DFT results

Q: What does r²SCAN give for Ni3Ga2Ge (P-6m2)?
A: The bulk modulus K is 151 GPa.